Simulation summary

1. F on N's site with added H near the interface of Si3N4 on the polar faces of GaN, at a depth of 1.2 Å in GaN, measured from interface 1 between its Ga face (0001) and Si₃N₄: r²SCAN (remark: one site in one model; a metastable level in HSE06; its depth differs with its charge; the same calculation in HSE06 missed its lab check) (+3/+2) charge transition level above the VBM of GaN 1.75 eV, (+2/+1) charge transition level above the VBM of GaN 1.25 eV
2. Fe on Ga's site near the interface of SiO2 on the polar faces of GaN, 3.2 Å into the GaN from interface 1, the Ga face, (0001), of GaN against SiO2: r²SCAN (remark: one site in one model) (0/-1) charge transition level above the VBM of GaN 2.14 eV